According to BEEF-vdW, WHf6Si (Pm-3) has a formation energy of 0.00 eV per atom.
According to DFT (r2SCAN), IrSrBaO4 (Cmcm) has a formation energy of -2.15 eV per atom.
At the DFT (LDA) level, Cd2Pb3O8 (C2/m) (remark: doubtful: it includes the strain energy of another functional's geometry) shows a formation energy of -1.12 eV per atom.
At the BEEF-vdW level, Ga2PtLa (Cmcm) shows a formation energy of -0.89 eV per atom.
According to optPBE-vdW, CuV (P4/mmm) has a formation energy of 0.13 eV per atom.
At the mBEEF level, NiCuZr4 (I422) shows a formation energy of -0.24 eV per atom.
At the DFT (LDA) level, CdPb3Te4 (Amm2) (remark: doubtful: it includes the strain energy of another functional's geometry) shows a formation energy of -0.23 eV per atom.
According to MACE-MPA-0 (machine-learned potential), Al7Cu6Co (P2/m) has a formation energy of -0.24 eV per atom.
According to DFT (LDA), Si3GeC4 (Cm) (Cm order with 33% unlike pairs) (remark: doubtful: it includes the strain energy of another functional's geometry) has a formation energy of -0.08 eV per atom.
At the mBEEF level, GaSbO4 (Pnc2) shows a formation energy of -1.80 eV per atom.
According to hybrid DFT (HSE06), Sn2GeSi (R3m) (remark: doubtful: it includes the strain energy of another functional's geometry) has a formation energy of 0.13 eV per atom.
According to hybrid DFT (HSE06), Ba2PdAu3Ga4 (P-4m2) has a formation energy of -0.64 eV per atom.